DFT results

crystal, space group, case, functional, remark, result
Mg3CdTe4, P-43m, "In on Mg's site, an ordered alloy", DD-RSH-CAM, "spin-orbit coupling matters here, and is left out; a charge may not be stable; this method missed its lab check", ε(0/+) − Ev 2.63 eV; Ec − ε(0/+) 0.72 eV; ε(−/0) − Ev 2.65 eV; Ec − ε(−/0) 0.71 eV
perovskite-phase BaTiO3 with 1 gallium substituted for titanium and 1 hydrogen interstitial for every 8 formula units, -, "lowest-energy config. found, stress = 0, SG P1, pseudocubic a ≤ b ≤ c, single domain, 0 K, const. strain", r²SCAN+rVV10 with PBEsol's Born charges and ε∞, "this method missed its lab check; the cell is polar, so this may be a frozen ferroelectric's response", "secant permittivity along a between ±1 MV/cm 156; polarization change ΔP along a under 1 MV/cm applied in the dielectrically stiffer sense 13.46 μC/cm2; energy storage density at 1 MV/cm along the a axis, in the stiffer sense 4.29 J/cm³; electric-field-induced polarisation at 1 MV/cm along the softer of the ±a directions 14.06 μC/cm2; Wst (1 MV/cm, E ∥ a, softer sense) 5.49 J/cm³"
hexagonal La2O3, P-3m1, "F on O's site next to N on O's site, charge 0, at a 6-fold site of O and a 4-fold site of O, Cs symmetry, local vibrational mode: the only one", r2SCAN, "its lab check passed, but had no case like this; may lie within the host's longitudinal optical band", harmonic vibrational frequency 570 1/cm; harmonic LVM frequency (defect nitrogen as ¹⁵N instead of ¹⁴N) 560 1/cm
clean rutile GeO2(110) slab, -, "ordered monolayer of the sulfonic acid C8H18O3S (R-SO3H → RSO3* + H*, R = octyl, H* on a surface anion), 2.8 molecules per square nanometre, with 1 in the computational cell", r²SCAN+rVV10 on rev-vdW-DF2 geometries, not checked against measurements; sensitive to the slab's thickness, energy change per molecule on reaction of the gas with the uncoated surface (negative if energy is released) -3.30 eV
"lanthanum–scandium co-doped tetragonal ZrO2 (P42/nmc), on 3.12% and 3.12% of cation sites respectively, with 1.56% of O sites vacant as compensation", -, "unstressed, disorder represented by a single Zr30LaScO63 quasirandom cell", HSE06, "not checked against measurements; the tetragonal cell is distorted, and is tetragonal only on average", shortest axis of the pseudocubic unit cell 5.105 Å; length of the middle pseudocubic axis 5.106 Å; maximum pseudocubic lattice parameter 5.210 Å
HZO (HfZrO4), "Pc, #7", "pair made of a tantalum-on-hafnium substitution and a lanthanum-on-hafnium substitution, polar orthorhombic phase, Hf and Zr in alternate (001) planes, charge -1, spin 1/2, about C1 symmetry, nucleus: Hf with 7 O at 2.04 to 2.27 Å, 5.11 Å from the atom with the most spin", DD-PBE0 on HSE06 geometries, -, site spin magnetisation (Voronoi-cell integration) 0.000 electrons
clean CaO(100) surface, -, "reaction Ca* + SiF4(g) → [1 Si in Ca's place, with 2 F adsorbed]* + CaF2(g) at a top Ca atom (originally bonded to 5 O), 1.37 nm² surface cell", ωB97M-V//r²SCAN+rVV10, not checked against measurements, reaction energy for the conversion step 0.46 eV
fluorine-terminated m-HfO2(001) with a bridging F density of 7.6 nm⁻², -, "Si atom (bonded to N and 3 C; one of 2 alike) of intact adsorbed SiMe3(NHSiMe3), adsorption density 0.95 nm⁻²", PBEsol ΔSCF on r²SCAN+rVV10 geometries, "its lab check passed, but had no case like this; one of several forms of this termination; the surface is metastable, as it has a lower form", "EB(Si 2p3/2) (adsorbate-free surface E_vac = 0, calibrated to one experimental line) 105.94 eV"
6-atom Mo cluster on the bare m-WO3(001) surface, -, "lowest-energy isomer identified, without surface reaction", HSE06+D3(BJ)//r²SCAN+rVV10, the same calculation in r2SCAN+rVV10 missed its lab check; an atom lies within the surface, "per-atom atomization energy of the supported cluster, to free atoms and the bare surface 3.86 eV; reaction energy for dissociation into adsorbed fragments of 4 and 2 atoms 1.17 eV"
V_O near the a-Al2O3/β-Ga2O3(-201) interface, -, "β-Ga2O3 side of interface 1, 1.1 Å deep, site bound to 3 Ga atoms", r2SCAN, one site in one model; a metastable level in HSE06; the same calculation in HSE06 missed its lab check, Fermi-level position of the +1/0 charge-state crossover above the β-Ga2O3 VBM 1.14 eV
Be4(NO3)6O(s), -, "molecular crystal, space group Pa-3, 8 formula units per primitive cell", r²SCAN-D4//rev-vdW-DF2, the same calculation in rev-vdW-DF2 missed its lab check on differences between like compounds; melting and decomposition are ignored, log₁₀(P_sat/Pa) at 25 °C -3.5; log₁₀(P_sat/Pa) at 75 °C -0.5; log₁₀(P_sat/Pa) at 125 °C 1.8; log₁₀(P_sat/Pa) at 175 °C 3.5; temperature for a sublimation pressure of 1 Torr 407 K
wurtzite aluminum nitride, -, "pair made of a missing aluminum atom and a germanium-on-aluminum substitution, charge -1, spin 1/2, about Cs symmetry, nucleus: N with 4 Al at 1.88 to 1.93 Å, 2.86 Å from the atom with the most spin, mean of 2 alike", HSE06, -, ¹⁴N Fermi contact hyperfine constant 4.28 MHz; nitrogen-14 anisotropic hyperfine parameter (A∥ − a)/2 2.14 MHz; ¹⁴N NQCC 0.13 MHz; quadrupolar asymmetry parameter ηQ 0.74; site spin magnetisation (Voronoi-cell integration) 0.036 electrons; net s-electron spin within the atom's projector augmented-wave sphere 0.002 electrons
Fe3 cluster adsorbed on monolayer MoTe2, -, "lowest-energy isomer identified, without surface reaction", r²SCAN+rVV10, this method missed its lab check; an atom lies within the surface; rests on an intact structure that is metastable against reacting with the surface, "energy per metal atom referenced to the bulk phase of the metal 2.29 eV; per-atom atomization energy of the supported cluster, to free atoms and the bare surface 2.60 eV"
zincblende indium phosphide, "F-43m, #216", "chromium-on-indium substitution, overall spin moment 2 μB when the defect charge is +1, 3 μB when it is 0", HISS, may be a broken-symmetry spin state; such values missed their lab check, "Eem^vert (e⁻ capture, initial q = +1) 1.42 eV; vertical absorption energy for exciting a valence band electron to the defect at charge +1 0.31 eV"
a free-standing (010) film of 6 cation layers cut from polar orthorhombic (Pca21) Hf0.5Zr0.5O2, -, "polar axis c, Hf and Zr in alternate planes, 2×1 cell, bare, doped with 1 Ti for Hf per 53 Å² cell, dopants in the outermost cation layer", PBEsol on r²SCAN+rVV10 geometries, not checked against measurements, "E_sol (from rutile TiO2, releasing m-HfO2) -0.605 eV per Ti; dopant-induced shift in the vacuum-level step ΔE_vac (dopant side minus far side) -0.17 eV"
triniobium aluminide (Nb3Al), "Pm-3n, #223", "unsupported (100) film with a thickness of 1.24 nm, made, 9 atomic planes, Al/Nb termination top and bottom", RPBE on rescaled r²SCAN geometries, this method missed its lab check on elements' work functions, work function 4.04 eV